First-principles data

## Ca$_3$N (P6$_3$/mcm)
DFT-PBEsol results
modulus of elasticity in shear: 14 GPa
elastic modulus: 35 GPa

## AlS (R3m)
r2SCAN+D4 results
modulus of elasticity in shear: 21 GPa
elastic modulus: 51 GPa

## Nd$_5$Pd$_2$O$_{12}$ (C2/m)
DFT-r2SCAN results
modulus of elasticity in shear: 59 GPa
elastic modulus: 157 GPa

## LaSbS$_3$ (P2$_1$/c)
r2SCAN+rVV10 results
modulus of elasticity in shear: 17 GPa
elastic modulus: 43 GPa